First-principles data

H-covered AlN(000-1), neutral Y atom on Al's site, H on three top atoms in four, 1.00 nm² cell
functional: rev-vdW-DF2//r²SCAN+rVV10
remark: r2SCAN+rVV10 missed its lab check; includes a rearrangement of the surface
segregation energy from the sixth atomic layer to the fourth atomic layer (negative if favourable): -0.33 eV

H-precovered GaN(000-1), neutral Ca atom on Ga's site, 75% H coverage of the top-layer atoms, lateral cell area 1.05 nm²
functional: HSE06-D3(BJ)//r²SCAN+rVV10
remark: r2SCAN+rVV10 missed its lab check; includes a rearrangement of the surface; may include the trapping of the dopant's carrier; the polar slab has an unscreened field
ΔE(6→4), negative when favorable: -0.61 eV